When PdNi5V2 in No. 139 is calculated with PET-OMat-S (machine-learned potential), the Hill-averaged shear modulus G_H is 86.76 GPa, the modulus of elasticity (Hill average) is 227.1 GPa, the ω_max(Γ) of the simulation cell is 285.3 cm⁻¹, the mixing enthalpy with respect to Pm-3m VPd3 and Pm-3m VNi3 is 37.02 meV/atom, the Poisson's ratio (Voigt–Reuss–Hill average) is 0.309 and the longitudinal wave speed c_L in a polycrystal is 5.994 km/s.
When ordered ZnS0.25Te0.75 in No. 38 is calculated with DFT-r2SCAN, the atomic volume is 26.2 Å³ per atom.
When ScLiC in No. 216 (+1% uniaxial strain along [111]) is calculated with DFT-PBEsol, the lowest optical phonon frequency at Γ (imaginary shown as negative) is 460.1 cm⁻¹.
We ran DFT (LDA) on AlNi2Mo in No. 123 and found that its formation energy per atom is -0.36 eV/atom.